gas-phase dissociative electron attachment e⁻ + GaCl(OEt) → Ga(OEt) + Cl⁻ by CCSD(T)//ωB97X-D3(BJ) (remark: not checked against measurements) -> 0 K thermochemical limit for the reaction -1.43 eV
gas-phase dissociative ionization e⁻ + InMe2I → InMeI + CH3⁺ + 2 e⁻ by ωB97M-V//ωB97X-D3(BJ) (remark: not checked against measurements) -> 0 K thermochemical limit for the reaction 12.40 eV
gas-phase ion-pair formation e⁻ + OtBu → Me2CO⁺ + CH3⁻ + e⁻, parent molecule: tert-butoxyl radical by ωB97M-V//ωB97X-D3(BJ) (remark: not checked against measurements) -> 0 K thermochemical limit for the reaction 9.60 eV
reaction GeO(OH)(g) + e⁻ → GeO⁻(g) + OH(g) by B2GP-PLYP-D3(BJ)//ωB97X-D3(BJ) (remark: not checked against measurements) -> 0 K thermochemical limit for the reaction 1.19 eV
gas-phase dissociative electron attachment e⁻ + c-C2H4O → C2H3O (SMILES [CH]1CO1) + H⁻, parent molecule: ethylene oxide by ωB97M-V//ωB97X-D3(BJ) (remark: not checked against measurements) -> 0 K thermochemical limit for the reaction 3.65 eV
gas-phase dissociative ionization e⁻ + Mo(cod)(CO)4 → Mo(CO)4 + cod⁺ + 2 e⁻, cod: 1,5-cyclooctadiene by PBE0-D3(BJ)//ωB97X-D3(BJ) (remark: not checked against measurements) -> 0 K thermochemical limit for the reaction 10.65 eV
gas-phase DEA pathway from WO$_2$(OH) to the fragment anion OH⁻ and its neutral counterpart WO$_2$ by CCSD(T)//ωB97X-D3(BJ) (remark: not checked against measurements) -> 0 K thermochemical limit for the reaction 3.44 eV
the gas-phase dissociative ionization e⁻ + Co(CO)(NO)(CNMe) → Co(CO)(CNMe)⁺ + NO + 2 e⁻, CNMe: methyl isocyanide by B2GP-PLYP-D3(BJ)//ωB97X-D3(BJ) (remark: not checked against measurements) -> 0 K thermochemical limit for the reaction 7.23 eV
dissociative electron attachment to gas-phase BOF yielding O⁻ and BF by ωB97M-V//ωB97X-D3(BJ) (remark: not checked against measurements) -> 0 K thermochemical limit for the reaction 5.89 eV
the gas-phase dissociative electron attachment e⁻ + (SiMe2OMe)2O → (CH3)2SiOSi(CH3)2OCH3 + OCH3⁻, parent molecule: 1,3-dimethoxytetramethyldisiloxane by ωB97M-V//ωB97X-D3(BJ) (remark: not checked against measurements) -> 0 K thermochemical limit for the reaction 3.80 eV
gas-phase DEA pathway from Rh(O$_2$CH)$_3$ to the fragment anion O$_2$CH⁻ and its neutral counterpart Rh(O$_2$CH)$_2$ by B2GP-PLYP-D3(BJ)//ωB97X-D3(BJ) (remark: not checked against measurements) -> 0 K thermochemical limit for the reaction -0.47 eV
gas-phase dissociative ionization e⁻ + Ir(acac)(chd) → Ir(acac)⁺ + chd + 2 e⁻, acac: acetylacetonato, chd: 1,3-cyclohexadiene by r2SCAN-D4//ωB97X-D3(BJ) (remark: not checked against measurements) -> 0 K thermochemical limit for the reaction 11.23 eV
gas-phase dissociative electron attachment e⁻ + SiMe3(OAc) → SiMe2(OAc) + CH3⁻ by ωB97M-V//ωB97X-D3(BJ) (remark: not checked against measurements) -> 0 K thermochemical limit for the reaction 3.91 eV
dissociative (e,2e) reaction of gas-phase NiCl$_2$(OH$_2$) leading to neutral NiCl(OH$_2$) and the Cl⁺ ion by CCSD(T)//ωB97X-D3(BJ) (remark: not checked against measurements) -> 0 K thermochemical limit for the reaction 16.15 eV
the gas-phase dissociative ionization e⁻ + SeEtF → SeF + C2H5⁺ + 2 e⁻ by B2GP-PLYP-D3(BJ)//ωB97X-D3(BJ) (remark: not checked against measurements) -> 0 K thermochemical limit for the reaction 10.71 eV
gas-phase dissociative ionization e⁻ + GaHMe2 → GaMe2 + H⁺ + 2 e⁻ by B2GP-PLYP-D3(BJ)//ωB97X-D3(BJ) (remark: not checked against measurements) -> 0 K thermochemical limit for the reaction 16.93 eV